DFT results

GaSiO3 (P2_1, #4) was studied in r²SCAN+rVV10, where its modulus of rigidity equals 29 GPa and its Young's modulus equals 66 GPa.

FeTa2O6 (P42/mnm) was studied in r²SCAN, where its modulus of rigidity equals 88 GPa and its Young's modulus equals 231 GPa.

CsCl-type PdCu was studied in r²SCAN, where its modulus of rigidity equals 49.9 GPa and its Young's modulus equals 137 GPa.

Ag6ScF12 (R-3, #148) was studied in r²SCAN+rVV10, where its modulus of rigidity equals 14 GPa and its Young's modulus equals 40 GPa.